Within PBEsol on HSE06 geometries, a vacancy–Sn defect pair (V_O–Sn_Hf) in monoclinic HfO₂ [P2₁/c] (-1 charge state, spin-1/2, at the O site with 3 Hf neighbors at an average distance of 2.08 Å, near-C1 symmetry) is found to have a net spin magnetization summed over all Hf sites of 0.30 electrons, a net spin magnetization summed over all O sites of 0.36 electrons and a net spin magnetization summed over all Sn sites of 0.35 electrons.